Calculated properties

Task: estimate the transition-state theory on optB88-vdW//r²SCAN+rVV10 (no better than guessing on published processes) result for the initial uptake of HfCl4 after the inhibitor dichlorodimethylsilane (100 Pa; a layer with a one-molecule gap in each cell wherever it stays) on bare W(110) versus amorphous Si3N4 with 4.3 NH2 and 4.3 NH per nm² (precursor at 10 Pa) (remark: r2SCAN+rVV10 missed its lab check on sticking probabilities; first steps on ideal surfaces, not a film's selectivity; one patch of a glass that a learned potential made; the slab has a lower form; this approach missed its lab check on selectivity; uptake on Si3N4 is rough; uptake on W(110) may be too high).
Answer: log10 of the ratio of the uptake rate on W(110) to that on Si3N4 at 150 °C 0.0 and log10 of the ratio of the uptake rate on W(110) to that on Si3N4 at 350 °C 1.7